LuFe4B (P6/mmm) by r2SCAN → B$_{0}$ 162 GPa
MgMnGe (P4/nmm) by r2SCAN → B$_{0}$ 68 GPa
ScLiSe$_{2}$ (Fd$\bar{3}$m, no. 227) by r2SCAN+rVV10 → B$_{0}$ 53 GPa
IrLa$_{2}$Ge$_{3}$ (P6/mmm, no. 191) by r2SCAN → B$_{0}$ 91 GPa